Relaxed structures from a DFT study of Sn at the Σ5 (001) twist grain boundary in fcc Rh

They can include metastable forms and reference structures, such as a clean host or a free molecule. Learned potentials proposed many of the starting structures, and made any amorphous part.

A bicrystal and its third vector (Rh149Sn), relaxed in r2SCAN:
150
Lattice="6.0093 6.0093 0.0011 -6.0093 6.0093 0.0001 -1.7925 2.9933 29.0552" pbc="T T T"
Rh 1.2 3.609 0.055
Rh 1.199 9.619 0.053
Rh -1.802 6.613 1.849
Rh 4.208 6.613 1.85
Rh 0.626 1.819 2.098
Rh -0.584 4.187 2.098
Rh -4.227 5.394 2.096
Rh 1.782 5.393 2.098
Rh 0.627 7.828 2.098
Rh -3.016 9.036 2.099
Rh 2.992 9.036 2.099
Rh -0.584 10.196 2.098
Rh -1.204 2.393 3.913
Rh -2.399 4.823 3.917
Rh 3.612 4.822 3.917
Rh -0.011 6.014 3.917
Rh -3.592 7.208 3.917
Rh 2.416 7.207 3.917
Rh -1.203 8.402 3.915
Rh -0.01 12.022 3.918
Rh 1.206 3.608 3.954
Rh 1.205 9.617 3.953
Rh 0.603 1.795 5.826
Rh -0.606 4.21 5.826
Rh -4.203 5.418 5.829
Rh 1.807 5.417 5.829
Rh -1.8 6.61 5.828
Rh 4.208 6.61 5.827
Rh 0.602 7.806 5.828
Rh -2.995 9.012 5.828
Rh 3.014 9.013 5.827
Rh -0.607 10.219 5.828
Rh -1.193 2.404 7.72
Rh 1.197 3.606 7.733
Rh -2.408 4.802 7.727
Rh 0.003 6.009 7.729
Rh -3.597 7.219 7.73
Rh 2.412 7.22 7.729
Rh -1.193 8.414 7.726
Rh 1.198 9.616 7.734
Rh -2.409 10.812 7.729
Rh 0.002 12.019 7.728
Rh -0.595 4.212 9.632
Rh -4.204 5.411 9.63
Rh 1.805 5.41 9.631
Rh -1.802 6.601 9.625
Rh 4.204 6.607 9.629
Rh -5.403 7.808 9.634
Rh 0.613 7.811 9.631
Rh -3.012 9.016 9.631
Rh 3.004 9.02 9.634
Rh -0.599 10.228 9.631
Rh -1.202 2.404 11.514
Rh 1.199 3.617 11.54
Rh -2.411 4.804 11.536
Rh 0.015 6.004 11.541
Rh -3.612 7.197 11.54
Rh 2.41 7.2 11.536
Rh -1.201 8.413 11.497
Rh 1.212 9.629 11.543
Rh -2.413 10.826 11.542
Rh 0.013 12.025 11.537
Rh -1.791 6.615 13.346
Rh 0.601 7.822 13.345
Rh -3 9.006 13.345
Rh -0.61 10.213 13.346
Rh -0.615 4.192 13.375
Rh 4.223 6.627 13.376
Rh -5.421 7.827 13.375
Rh 3.021 9.002 13.374
Rh -4.205 5.409 13.622
Rh 1.805 5.409 13.623
Rh -1.197 2.403 15.429
Sn -1.196 8.412 15.411
Rh -0.004 4.833 15.685
Rh -2.432 5.93 15.668
Rh -4.773 7.222 15.683
Rh 1.285 7.176 15.667
Rh -3.675 9.65 15.67
Rh 2.383 9.602 15.689
Rh 0.044 10.89 15.668
Rh -2.384 11.988 15.687
Rh -1.799 4.191 17.517
Rh -4.2 5.407 17.544
Rh 1.809 5.407 17.546
Rh -0.59 6.608 17.523
Rh -2.997 7.806 17.524
Rh 3.026 7.806 17.518
Rh -5.414 9.015 17.518
Rh 0.609 9.015 17.525
Rh -1.8 10.213 17.525
Rh -0.59 12.631 17.517
Rh -1.193 2.401 19.438
Rh 0.005 4.793 19.433
Rh -2.385 6.01 19.428
Rh -4.811 7.209 19.433
Rh 1.207 7.218 19.429
Rh -1.193 8.411 19.427
Rh -3.596 9.602 19.427
Rh 2.423 9.611 19.431
Rh -0.003 10.812 19.43
Rh -2.394 12.029 19.434
Rh -1.802 4.203 21.326
Rh -4.2 5.407 21.329
Rh 1.809 5.406 21.33
Rh -0.586 6.607 21.33
Rh -2.997 7.801 21.324
Rh 3.013 7.801 21.328
Rh -5.402 9.018 21.328
Rh 0.608 9.018 21.326
Rh -1.802 10.213 21.325
Rh -0.586 12.617 21.333
Rh 0.013 4.806 23.231
Rh -2.395 6.001 23.229
Rh -4.8 7.217 23.229
Rh 1.209 7.216 23.231
Rh -7.21 8.41 23.229
Rh -1.201 8.41 23.225
Rh -3.597 9.611 23.226
Rh 2.412 9.61 23.227
Rh 0.014 10.814 23.231
Rh -2.394 12.009 23.23
Rh -1.787 4.205 25.127
Rh -4.2 5.413 25.132
Rh -0.596 6.607 25.127
Rh -2.995 7.804 25.126
Rh 3.014 7.802 25.128
Rh -5.41 9.009 25.128
Rh 0.6 9.007 25.127
Rh -1.785 10.216 25.127
Rh -4.2 11.423 25.133
Rh -0.594 12.617 25.128
Rh 0.004 4.816 27.041
Rh -2.384 6.012 27.04
Rh -4.811 7.205 27.04
Rh 1.197 7.204 27.041
Rh -7.199 8.397 27.042
Rh -1.19 8.398 27.042
Rh -3.596 9.611 27.004
Rh 2.412 9.61 27.005
Rh 0.005 10.825 27.041
Rh -2.383 12.02 27.041
Rh -1.811 4.182 28.859
Rh -4.176 5.389 28.856
Rh -3.017 7.823 28.862
Rh 2.99 7.822 28.861
Rh -5.385 9.033 28.859
Rh 0.623 9.034 28.86
Rh -1.811 10.19 28.861
Rh -4.177 11.398 28.855

A bicrystal and its third vector (Rh74Sn), relaxed in r2SCAN:
75
Lattice="6.0093 0 0.0012 0 6.0093 0.0017 -1.7891 2.9984 29.1078" pbc="T T T"
Rh 1.199 3.608 0.055
Rh 4.21 0.607 1.85
Rh 0.629 1.823 2.098
Rh 2.996 3.031 2.099
Rh 5.429 4.191 2.101
Rh 1.785 5.398 2.1
Rh 2.419 1.202 3.918
Rh 4.809 2.396 3.915
Rh 3.614 4.826 3.92
Rh -0.007 6.017 3.919
Rh 1.209 3.611 3.955
Rh 4.213 0.605 5.828
Rh 0.605 1.801 5.828
Rh 3.017 3.007 5.829
Rh 5.405 4.213 5.829
Rh 1.81 5.421 5.828
Rh 2.415 1.215 7.73
Rh 4.82 2.409 7.723
Rh 1.202 3.611 7.734
Rh 3.604 4.808 7.729
Rh 0.006 6.013 7.73
Rh 0.612 1.803 9.635
Rh 3.005 3.015 9.635
Rh -0.591 4.219 9.633
Rh 1.809 5.415 9.631
Rh 4.208 6.61 9.63
Rh 2.409 1.193 11.537
Rh 4.811 2.408 11.508
Rh 1.208 3.625 11.541
Rh 3.601 4.813 11.539
Rh 0.018 6.016 11.538
Rh 0.603 1.811 13.359
Rh 3.013 3.008 13.36
Rh -0.6 4.208 13.36
Rh 4.215 6.62 13.362
Rh 1.807 5.414 13.651
Sn 4.818 2.41 15.439
Rh 2.34 3.621 15.708
Rh 0.02 4.89 15.705
Rh 3.611 5.939 15.707
Rh 1.29 7.212 15.704
Rh 0.614 3.021 17.58
Rh 4.208 4.213 17.58
Rh 1.814 5.415 17.588
Rh -0.578 6.616 17.578
Rh 3.017 7.808 17.58
Rh -1.188 2.409 19.486
Rh 2.427 3.608 19.483
Rh 0.008 4.802 19.485
Rh 3.622 6.027 19.485
Rh 1.204 7.219 19.485
Rh 0.613 3.018 21.379
Rh 4.21 4.212 21.378
Rh 1.814 5.415 21.383
Rh -0.58 6.616 21.384
Rh 3.018 7.808 21.379
Rh -1.196 2.409 23.282
Rh 2.417 3.61 23.279
Rh 0.018 4.813 23.284
Rh 3.62 6.009 23.282
Rh 1.214 7.225 23.283
Rh 0.605 3.007 25.181
Rh 4.228 4.215 25.181
Rh 1.814 5.422 25.188
Rh -0.59 6.616 25.18
Rh 3.019 7.812 25.18
Rh 2.418 3.609 27.058
Rh 0.009 4.825 27.093
Rh 3.631 6.02 27.094
Rh 1.202 7.213 27.094
Rh -1.185 8.407 27.097
Rh 0.629 3.033 28.913
Rh 4.203 4.191 28.914
Rh 1.837 5.397 28.908
Rh 2.995 7.831 28.917
